Calculated properties

## rock salt ZnO with Na on 25% of the cation sites and Y on 25% of the cation sites, stress-free, one quasi-random Zn24Na12Y12O48 cell
r²SCAN+rVV10 results
mean atomic charge of Zn from Bader analysis: 1.28 e
mean atomic charge of Y from Bader analysis: 2.17 e
mean atomic charge of Na from Bader analysis: 0.85 e
mean atomic charge of O from Bader analysis: -1.40 e